DFT results

Within HSE06, ordered GaAs0.25Sb0.75 (Amm2, no. 38) is found to have a calculated electronic band gap of 0.21 eV. In experiments on GaAs0.25Sb0.75 (alloy, F-43m), the band gap is 0.68 eV (polycrystal, 300 K, optical). Within optB86b-vdW, 3R-silver indium oxide (+1.2% axial strain in the [1-100] direction) is found to have a calculated electronic band gap of 0.28 eV. Experiment gives unstrained AgInO2 (α, delafossite, R-3m) a band gap of 1.92 eV.